DFT results

Calculations on a (001) slab of Ag6Au2Mn (C2/m) (12.1 Å thick) with EV93 yield a net magnetic moment of 0.5 μB/atom.
With r²SCAN, we obtain for a (001) slab of Al8Cr (I4/mmm) (7.8 Å thick) a net magnetic moment of 0.4 μB/atom.
With HSE, we obtain for a (11-20) slab of Ce2O2S (P-3m1) (3.9 Å thick) a net magnetic moment of 0.4 μB/atom.
Calculations on RuLaBa2S6 (Fm-3m) with GGA-PBEsol (remark: not the ground state) yield a net magnetic moment of 0.3 μB/atom.
Calculations on a (100) slab of AgPrSb2 (P4/nmm) (6.5 Å thick) with GGA-PBEsol yield a net magnetic moment of 0.5 μB/atom.
With PBEsol+SOC, we obtain for BiPu4Sb3 (Pm-3m) a net magnetic moment of 2.3 μB/atom.
With AM05, we obtain for Cu3VZr2 (R-3m) a net magnetic moment of 0.1 μB/atom.
With r²SCAN, we obtain for NiNa2KO2 (I4/mmm) a net magnetic moment of 0.2 μB/atom.
With PBEsol+U, we obtain for a (010) slab of CoBa2B2O6 (C2/m) (7.9 Å thick) (remark: not the ground state) a net magnetic moment of 0.3 μB/atom.
Calculations on GaNiTlF6 (P312) with GGA-PBEsol yield a net magnetic moment of 0.2 μB/atom.
Calculations on ZnNi2Co (R-3m) with LDA yield a net magnetic moment of 0.6 μB/atom.
With r²SCAN, we obtain for TaTi2O6 (P-31m) a net magnetic moment of 0.1 μB/atom.